{"formula": "gaseous InH2(NH2)", "case": "name: amidodihydridoindium", "xc": "G0W0@ωB97X-D3(BJ)//ωB97X-D3(BJ)", "IE of occupied level 1, numbered from the top with degenerate levels merged [eV]": 9.3}
{"formula": "monoclinic HfO2", "sg": "P2_1/c, No. 14", "case": "substitutional lanthanum on the hafnium site neighboring a copper interstitial (La_Hf–Cu_i), charge -1, spin 1/2, about C1 symmetry, nucleus: Cu with 3 O at 1.94 to 2.23 Å and 4 Hf at 2.59 to 2.77 Å, part of the defect and with the most spin", "xc": "DD-PBE0 on HSE06 geometries", "remark": "this charge is never the stable one", "local spin population from Voronoi analysis [electrons]": 0.268}
{"formula": "SiHCl3* dissociation to SiHCl2* + Cl* on the (112) face of Si-terminated tetragonal WSi2 carrying 4.8 CH3 per nm²", "case": "surface cell area 1.24 nm²", "xc": "harmonic transition-state theory on rev-vdW-DF2", "remark": "this method missed its lab check on clean surfaces' barriers; the surface itself rearranges; the layer rearranges into a higher form than its reference, and a lower one may exist; the barrier may be too high, as the path starts above the reactants' lowest state", "log10 of the reverse rate coefficient in s⁻¹ per surface site at 300 °C, for unit coverages of the reacting species": 0.9}
{"formula": "β-Ga2O3", "sg": "C2/m, No. 12", "case": "substitutional strontium on the gallium site (Sr_Ga), Ga site, CN = 6 (O), d_avg = 2.00 Å, M = 1 μB (q = +2), 2 μB (q = +1)", "xc": "HSE", "remark": "the same atoms are lower as another defect; the spin is unsure; may be a broken-symmetry spin state; such energies were too low in their lab check", "vertical transition energy for radiative electron capture, initial charge state +2 [eV]": 2.44}
{"formula": "amorphous In-Ga oxide (In:Ga = 3:1)", "case": "In atom (bonded to 6 O; 2.99 Å from the defect) at interstitial H (charge -1; as a hydroxyl; nearest metals In at 2.6 Å, In at 2.6 Å, In at 3.0 Å, In at 3.0 Å and Ga at 3.2 Å)", "xc": "r²SCAN", "remark": "not checked against measurements; a learned potential made the glass; it may ionize in a larger cell; metals trap two of the electrons, and in HSE06 such forms are almost never as stable as charge +1; includes a lasting rearrangement of the glass; without the cell's charged background, about 0.2 eV higher per unit of positive charge; with the core hole its sign may differ", "initial-state In 1s core-level shift (CLS) from the mean In binding energy in the defect-free film [eV]": 0.11, "initial-state In 1s core-level binding energy shift relative to the same atom in the defect-free structure [eV]": 0.10}
{"formula": "As on Ga's site near the interface of HfO2 on GaAs(110)", "case": "1.1 Å into the GaAs from interface 2, the lower (110) face of GaAs against HfO2, at a site bonded to 3 As + 1 O", "xc": "HSE", "remark": "one site in one model", "net spin magnetic moment in charge state 0 [μB]": 0.00, "d_min of the As atom (bond to As, q = 0) [angstrom]": 2.442, "IAO partial charge on As (charge state 0) [e]": 0.13}
{"formula": "rutile TiO2", "sg": "P42/mnm", "case": "Rh on Ti's site, net spin 3 μB at charge +2 and 2 μB at charge +1", "xc": "DD-r2SCAN", "remark": "depends on the cell's size; the host also self-traps holes; from an extrapolated curve; such barriers missed their lab check, and real ones can be far lower", "hole capture barrier Eb (classical, CCD, initial charge state q = +1) [eV]": 0.05, "Marcus-theory energy barrier to hole capture, initial charge +1 [eV]": 0.04}
{"formula": "hydroxylated α-Al2O3(0001), with 15.3 bridging OH per nm²", "case": "C atom (in a molecule with no bond to the surface; bonded to 3 H and N; one of 4 alike) of intact adsorbed W(NtBu)2(NMe2)2, coverage 0.73 per nm²", "xc": "PBEsol ΔSCF on r2SCAN+rVV10 geometries", "remark": "not checked against measurements", "C 1s core-level shift relative to C bonded to 3 H and N in gas-phase W(NtBu)2(NMe2)2 [eV]": -0.94}
{"formula": "bare Ir(111)", "case": "ordered monolayer of the alcohol C18H38O (R-OH → RO* + ½ H2, R = octadecyl)", "xc": "r2SCAN+rVV10 on rev-vdW-DF2 geometries", "remark": "not checked against measurements; a thicker slab probably binds a little more strongly; a small difference, which magnifies errors", "differential reaction energy per molecule from 3.93 to 4.49 molecules/nm² (negative = favorable) [eV]": -1.2, "differential reaction energy per molecule from 4.49 to 5.24 molecules/nm² (negative = favorable) [eV]": 0.0}
{"formula": "a single Re adatom on bare AlN(10-10)", "xc": "transition-state theory on PBEsol with r2SCAN+rVV10's prefactor", "remark": "the same calculation in r2SCAN+rVV10 missed its lab check on barriers; assumes that the spin changes freely along the path; functionals disagree on its spin", "surface-diffusion hop rate per path, second-lowest-barrier direction, 25 °C [s⁻¹]": 2.3e-24, "surface-diffusion hop rate per path, second-lowest-barrier direction, 100 °C [s⁻¹]": 6.2e-17, "surface-diffusion hop rate per path, second-lowest-barrier direction, 250 °C [s⁻¹]": 1.8e-08, "surface-diffusion hop rate per path, second-lowest-barrier direction, 400 °C [s⁻¹]": 0.00090}
{"formula": "OH-terminated amorphous InGaZnO4 (6.9 OH nm⁻²)", "case": "band of the O-H stretch of hydrogen-bonded OH bonded to Hf and In (one mode per cell) at the reacting site before the step O-H* + O-HfCl3* → (O)2HfCl2* + HCl (earlier: HfCl4 binds at O-H and loses Cl as HCl), cell area 1.2 nm²", "xc": "rev-vdW-DF2", "remark": "not checked against measurements; one small patch, and a learned potential made the glass", "IR intensity per cell from the dynamic dipole normal to the surface [km/mol]": 230}
{"formula": "Ni adatom on Rh(110)", "xc": "transition-state theory on RPBE with PBEsol's prefactor", "remark": "the same calculation in r2SCAN+rVV10 missed its lab check on barriers", "surface-diffusion hop rate per path, second-lowest-barrier direction, 25 °C [s⁻¹]": 1.2e-07, "surface-diffusion hop rate per path, second-lowest-barrier direction, 100 °C [s⁻¹]": 0.00090, "surface-diffusion hop rate per path, second-lowest-barrier direction, 250 °C [s⁻¹]": 24, "surface-diffusion hop rate per path, second-lowest-barrier direction, 400 °C [s⁻¹]": 6700}
{"formula": "clean silicon(001)-2×1 with its top two layers of germanium", "case": "neutral N atom on Si's site, 2.36 nm² surface cell", "xc": "r2SCAN+rVV10", "remark": "this method missed its lab check; includes a rearrangement of the surface", "segregation energy from layer 9 to layer 3 (beneath a dimer row), negative if favorable [eV]": -1.04, "E(layer 4, between dimer rows) − E(layer 9) [eV]": -0.14, "energy of the atom in the fourth layer under a dimer row relative to the ninth layer [eV]": -1.26, "segregation energy from the ninth to the sixth atomic layer, negative if favourable [eV]": -0.05}
{"formula": "otherwise H-terminated GaN(0001)", "case": "reaction N2H4(g) + CH3* → N2H3* + CH4(g) (exchange with a surface group; the molecule's H atom bonds to the surface group's C atom, and the rest of the molecule stays on the surface) at a surface Ga atom, θ(H) = 3/4, H adsorbed on a neighbouring Ga atom, in-plane cell area 1.05 nm²", "xc": "rev-vdW-DF2//r2SCAN+rVV10", "remark": "not checked against measurements", "reactant adsorption energy (negative if bound) [eV]": -2.04, "energy of reaction between isolated reactants and isolated products [eV]": -1.38, "reaction energy from separated reactants to adsorbed products, before desorption [eV]": -1.65, "energy of desorption of the gaseous product [eV]": 0.27}
{"formula": "Ir atom dissolved interstitially in amorphous AlN", "case": "ensemble mean over amorphous models, lowest-energy site in each", "xc": "PBEsol on r2SCAN geometries", "remark": "not checked against measurements; a learned potential made the glass; charge or spin leaves the guest in some cells", "(+2/+1) defect level above the top of the valence band [eV]": 0.01}
{"formula": "GaAs", "case": "substitutional beryllium on the gallium site neighboring an arsenic vacancy (Be_Ga–V_As), charge +1, spin 1/2, about Cs symmetry, nucleus: Ga with 3 As at 2.45 to 2.46 Å, with the most spin", "xc": "PBEsol on HSE06 geometries", "remark": "this charge is never the stable one; the isotropic part lacks core polarization", "⁶⁹Ga isotropic hyperfine coupling [MHz]": 640, "⁶⁹Ga anisotropic hyperfine parameter b (A∥ = a + 2b) [MHz]": 59.4}
{"formula": "amorphous indium gallium zinc oxide with an atomic ratio of In:Ga:Zn = 2:3:1", "case": "O atom (neighbours Ga at 1.83 Å (which has 4 O), Zn at 1.89 Å (5 O), In at 2.16 Å (5 O); 2.97 Å from the defect) at an O vacancy (charge 0; the missing O was bonded to 2 In and 1 Ga; nearest metals Ga at 1.5 Å, In at 2.4 Å, In at 2.5 Å, Zn at 2.9 Å and Ga at 2.9 Å)", "xc": "HSE06 ΔSCF on r2SCAN geometries", "remark": "not checked against measurements; a learned potential made the glass", "EB(O 1s) − ⟨EB(O 1s, defect-free film)⟩ [eV]": -0.78}
{"formula": "β-Si3N4(10-10) surface with 4.5 NH2 groups and 4.5 NH groups per nm²", "case": "etch step (*N)3SiF + HF(g) + NH3(g) → (*N)2SiF2 + *NH + NH3(g) (HF breaking the Si-N back bond, with NH3 as the proton's relay), 1.32 nm² surface cell", "xc": "r2SCAN+rVV10", "equilibrium length of the product's new Si-F bond [angstrom]": 1.60, "equilibrium length of the product's new N-H bond [angstrom]": 1.02}
{"formula": "CH3CHI adsorbed on Mo(110) precovered with 2.9 (CH3)3CN per nm²", "case": "1.75 nm² cell", "xc": "rev-vdW-DF2", "remark": "this method missed its lab check on clean surfaces", "formation energy E_f with respect to gaseous CH4, HI and H2 [eV]": 2.44}
{"formula": "Pca2₁ Hf0.5Zr0.5O2:N (3.12% anion-site substitution, 1.56% of O sites vacant for charge compensation)", "case": "one Hf16Zr16O61N2 quasi-random supercell as a single-domain (001) film, equibiaxial strain of -2%, Voigt axes set with 1 on the long axis and 3 on the polarization vector counted from the fluorite structure", "xc": "DFT-LDA", "remark": "not checked against measurements; functionals disagree widely", "effective piezoelectric coefficient d33,f of a clamped film along the film normal [pm/V]": -1.63}
{"formula": "reaction Ru(EtCp)(dmpd)* + O* → Ru(cyclo[C(CH2CH3)CCHCHCH])(dmpd)* + OH* on Ru(10-15)", "case": "dmpd: 2,4-dimethylpentadienyl", "xc": "harmonic transition-state theory on r2SCAN+rVV10//rev-vdW-DF2", "remark": "the same calculation in rev-vdW-DF2 missed its lab check on barriers; an adsorbate's ring lies on the surface, and has nearly left its metal; the barrier may be far too high, as the path may not begin at the reactant's lowest pose", "log10 of the reverse rate coefficient in s⁻¹ per surface site at 300 °C, for unit coverages of the reacting species": -11.0}
{"formula": "Li atom dissolved interstitially in amorphous TiSi", "case": "initial guess: largest voids, structure relaxed, mean across sites", "xc": "RPBE on r2SCAN geometries", "remark": "the same calculation in r2SCAN missed its lab check; a learned potential made the glass; single hops understate the barrier to diffusion", "lowest single-hop migration barrier [eV]": 1.11, "E_sol at the saddle point of the easiest hop, referenced to bulk Li [eV]": 1.59}
{"formula": "pristine Al(111)", "case": "ordered monolayer of the thiol C4H10S (R-SH → RS* + ½ H2, R = butyl)", "xc": "optB88-vdW on rev-vdW-DF2 geometries", "remark": "this kind of calculation missed its lab check", "grafting density σ with minimum energy per molecule (σ = 3.63, 4.15 or 4.84) [molecules/nm²]": 3.63}
{"formula": "amorphous SiO2 surface bearing 1.4 free OH groups per square nanometer", "case": "etch step (*O)3SiF + H2O(g) → (*O)2SiF(OH) + *OH (H2O breaking the Si-O back bond), at the silicon atom that originally has one 1.58 Å Si-F bond and 1.63, 1.63 and 1.65 Å Si-O bonds, losing the 1.65 Å bond, 1.45 nm² per cell", "xc": "transition-state theory on HSE06-D3(BJ)//r2SCAN+rVV10", "remark": "r2SCAN+rVV10 missed its lab check on barriers; a higher saddle may lie on the way; one patch of a glass that a learned potential made; one site of one small amorphous model; the barrier may be largely the molecule's release from another site; the surface is metastable, as it has a lower form", "log base 10 of the number of barrier crossings per second per open site from the gas at 250 °C and 1 Torr": -3.7, "log base 10 of the number of barrier crossings per second per open site from the gas at 600 °C and 1 Torr": -1.5, "log10(k/s⁻¹) for barrier crossing from the adsorbed state at 25 °C": -9.4, "log10(k/s⁻¹) for barrier crossing from the adsorbed state at 250 °C": 0.1, "log10(k/s⁻¹) for barrier crossing from the adsorbed state at 600 °C": 5.1}
{"formula": "an In vacancy near the interface of Al2O3 on As-terminated In0.5Ga0.5As(001)", "case": "5.4 Å into the In0.5Ga0.5As from interface 2, the lower As-terminated (001) face of In0.5Ga0.5As against Al2O3, at a site bonded to 4 As", "xc": "TASK", "remark": "one site in one model; one charge is only metastable; the defect moves or rebonds away from this site; the same calculation in HSE06 missed its lab check", "energy of the +3/+2 transition level relative to the valence-band edge of In0.5Ga0.5As [eV]": -0.35, "energy of the +3/+1 transition level relative to the valence-band edge of In0.5Ga0.5As [eV]": -0.36, "energy of the +2/+1 transition level relative to the valence-band edge of In0.5Ga0.5As [eV]": -0.36}
{"formula": "amorphous indium gallium zinc oxide with an atomic ratio of In:Ga:Zn = 2:1:1", "case": "O atom (neighbours Zn at 1.91 Å (which has 3 O), Zn at 1.97 Å (4 O), In at 2.15 Å (5 O), Zn at 2.19 Å (5 O)), quenched, defect-free, sample ID 7, 1 eV broadening applied, energy calibrant: measured ZnO peak", "xc": "LAK with a full core hole on r2SCAN geometries", "remark": "not checked against measurements; a learned potential made the glass", "O K-edge absorption cross section at the 1st of 3 peaks [Mb]": 1.15, "maximum cross-section σ_max of O K-edge absorption peak 2 of 3 [Mb]": 0.68, "O K-edge absorption cross section at the 3rd of 3 peaks [Mb]": 0.50}
{"formula": "CuI on Al/Cu-terminated θ-CuAl2(101)", "xc": "detailed balance with unit sticking on r2SCAN+rVV10//rev-vdW-DF2", "remark": "the same calculation in rev-vdW-DF2 missed its lab check on binding energies", "log10 of the desorption rate constant in s⁻¹ at 200 °C": -24.3, "log10 of the desorption rate constant in s⁻¹ at 300 °C": -17.3, "log10 of the desorption rate constant in s⁻¹ at 400 °C": -12.5}
{"formula": "Si0.5Ge0.5(100)-2×1 with one H saturating the dangling bond of each dimer atom", "case": "etch step (*Ge)(*GeH)(*Si)SiH + F2(g) → (*Ge)(*GeH)SiHF + *SiF (F2 breaking the Si-Si back bond), target Si bound before the step to H at 1.49 Å, another Si at 2.36 Å and two Ge neighbours at 2.40 and 2.45 Å, 2.36 Å bond severed, in-plane cell area 1.22 nm²", "xc": "RPBE//r2SCAN+rVV10", "remark": "not checked against measurements; one random arrangement of the alloy", "ΔE_rxn from isolated reactants to product [eV]": -6.18}
{"formula": "Si", "case": "substitutional carbon neighboring substitutional antimony (C_Si–Sb_Si), total magnetic moment 1 μB for q = 0 and 0 μB for q = -1", "xc": "HSE", "acceptor ionization energy (0/-1) [eV]": 1.12, "(0/-1) defect level below the bottom of the conduction band [eV]": 0.02}
{"formula": "Mg substituting for Si at the coincidence interface of Si-terminated CoSi2(111) with β-Si3N4(0001)", "case": "one solute atom per 0.49 nm², matched at 4:1 surface cells, rotated by 0°, Si3N4 strained by -1.2% and -1.2%", "xc": "GGA-PBEsol", "remark": "the same calculation in r2SCAN missed its lab check; an idealized interface, with no sites tried inside the Si3N4; depends on the coverage, as the cell is narrow; the fracture surfaces are metastable", "effect of solute on work of separation, per solute atom, Rice-Wang (positive = cohesion-enhancing, negative = embrittling), CoSi2-side fracture surface carrying the solute [eV]": -0.54}
{"formula": "zinc-blende BN", "case": "substitutional silicon on the boron site neighboring a hydrogen interstitial (Si_B–H_i), charge +1, spin 1/2, about C3v symmetry, nucleus: B with 4 N at 1.53 to 1.60 Å and 1 H at 1.60 Å, 1.6 Å from the atom with the most spin, mean of 3 alike", "xc": "DD-PBE0 on HSE06 geometries", "remark": "this charge is never the stable one", "a_iso(¹¹B) [MHz]": 13.0, "dipolar hyperfine coupling T of ¹¹B (A∥ = a_iso + 2T) [MHz]": 1.70, "boron-11 quadrupole coupling constant (QCC) [MHz]": -0.59, "local spin population from Voronoi analysis [electrons]": 0.002}
{"formula": "short-circuited Mo(110)/Pca2_1-HfO2(001)/Mo(110) heterostructure", "case": "8 cation planes thick, bcc Mo strained to fit the film, abrupt single-domain model, polarization counted from cubic fluorite, with 1/2 N added for each outermost cation at its top interface, polarized away from the top interface", "xc": "LDA on r2SCAN+rVV10 geometries", "remark": "not checked against measurements; includes any change in the interface's reconstruction", "uncorrected N incorporation energy at the stoichiometric interface, referenced to N2 at 0 K [eV per N added]": -2.30}